Simulation summary

Formula & Symmetry & Functional & Result \\
\hline
Rb2InCrF6 & Fm-3m & r²SCAN+U & density 4.19 g/cm³; signed distance to the hull of all other phases (positive above) 54 meV/atom \\
Mn2VO6 & P42/mnm & r²SCAN+U & density 4.99 g/cm³ \\
Ba4CuFe3O12 & Im-3m & r²SCAN+U & density 6.50 g/cm³; signed distance to the hull of all other phases (positive above) 87 meV/atom; density of states at the Fermi level 0.45 per eV per atom \\
Gd2Pt & Pnma & DFT (r2SCAN) & density 10.97 g/cm³; signed distance to the hull of all other phases (positive above) 10 meV/atom; cohesive energy per atom 5.49 eV atom⁻¹; density of states at the Fermi level 0.85 per eV per atom \\